Computed values

- Mo2Se3S in P3m1: r²SCAN+rVV10 elastic constant (C11) 196 GPa, elastic constant (C12) 48.8 GPa, elastic constant (C13) 11.3 GPa, elastic constant (C33) 49.3 GPa, elastic constant (C44) 15.6 GPa, elastic constant (C14) -0.1 GPa
- Mg6ZnVO8 in P4/mmm: r²SCAN+U shifted to the HSE06 gap refractive index at 589 nm (across c) 1.85, refractive index at 589 nm (along c) 1.83
- Nb14VMo in P4/mmm: r²SCAN mean Bader charge (Nb) 0.03 e, mean Bader charge (V) 0.22 e, mean Bader charge (Mo) -0.71 e
- Sr7Y6SeF30 in R-3: HSE theoretical band gap 6.44 eV
- FeCo5In4 in P4/mmm: r²SCAN field gradient Vzz (Fe) 0.63 ×10²¹ V/m², field gradient's asymmetry (Fe) 0.00
- Ba3U2PuO9 in Cm: r²SCAN+U electron density of states mass 1.1 m_e, effective density of conduction states at 300 K 3.1e+19 per cm³, distance to the next conduction band of its spin 0.07 eV, distance to the conduction bottom of the other spin 0.51 eV, hole density of states mass 22 m_e, effective density of valence states at 300 K 2.5e+21 per cm³
- LaNi9Si3 in C2/m: r²SCAN electrons per atom (filled shells, La 5d) 2.6, band centre from the Fermi level (filled shells, La 5d) -3.29 eV, electrons per atom (filled shells, La 4f) 0.3, band centre from the Fermi level (filled shells, La 4f) -2.09 eV, electrons per atom (filled shells, Ni 3d) 8.9, band centre from the Fermi level (filled shells, Ni 3d) -2.03 eV
- Cs2TlScI6 in R-3: r²SCAN+rVV10 nearest neighbours (Sc–I) 2.88 Å, nearest neighbours (Tl–I) 3.36 Å, nearest neighbours (Cs–I) 3.85 Å
- Sr2InAlS5 in Cmc21: r²SCAN shifted to the HSE06 gap refractive index at long wavelengths 2.28, electronic permittivity 5.18, refractive index at 589 nm 2.38, birefringence at long wavelengths 0.030, birefringence at 589 nm 0.029, Abbe number 16
- HfIrPtZn in I-4m2: r²SCAN electrons per atom (filled shells, Hf 5d) 3.2, band centre from the Fermi level (filled shells, Hf 5d) -3.48 eV, electrons per atom (filled shells, Ir 5d) 8.2, band centre from the Fermi level (filled shells, Ir 5d) -2.89 eV, electrons per atom (filled shells, Pt 5d) 9.0, band centre from the Fermi level (filled shells, Pt 5d) -4.06 eV
- MgV6O5F19 in P1: r²SCAN+U+rVV10 bulk modulus 31 GPa
- Pd2AgGa2 in P4/mbm: r²SCAN plasma frequency 5.67 eV, rms Fermi velocity 7.87 ×10⁵ m/s, resistivity times mean free path 13.0 ×10⁻¹⁶ Ω m², lowest plasma frequency 5.39 eV, highest plasma frequency 6.20 eV, resistivity times mean free path along best axis 9.88 ×10⁻¹⁶ Ω m²